| Compound | Space group | Functional | Magnetic moment [μB/atom] |
|---|---|---|---|
| KNiBr3 | P63/mmc | r2SCAN+U+rVV10 | 0.0 |
| CoNi₂Zn | Cmmm, orthorhombic | r²SCAN | 0.7 |
| Fe₂O₅Sr₂ | Pbcm, orthorhombic | r2SCAN+U | 0.0 |
| Fe₂MgO₆Y | P1, triclinic | r2SCAN+U | 0.0 |